Calculations on Hf in place of one Ti atom 4.7 Å below the Si-terminated C54-TiSi2(111) surface (axes a < b < c) with r²SCAN+rVV10 on rescaled rev-vdW-DF2 geometries (remark: the same calculation in rev-vdW-DF2 missed its lab check on pure metals; the clean surface is partly reconstructed) yield a formation energy of substitutional Hf on the Ti site (referenced to the elemental solids) of 0.36 eV.